Calculated properties

Ga2 Mn1 S4 (I-4), spins alternating (101) planes | GGA-PBEsol | total magnetic moment per atom: 0.00 μ_B/atom